- Hf2TiN2O in I4/mmm, at 16 GPa: PBEsol N(E) within ~0.2 eV of EF 0.430 states/eV per atom
- SiGe in No. 166, fixed SiSn cell: revPBE (remark: doubtful) N(E) within ~0.2 eV of EF 0.057 states/eV per atom
- LaZn2AlAs in P4/nmm: PET-OMat-S (machine-learned potential) lowest zone-centre optic mode frequency (negative when imaginary) 40.87 cm^-1
- PdNiSi2 in P21, -2.25% uniaxial strain along [001]: TPSS theoretical bandgap energy 0.00 eV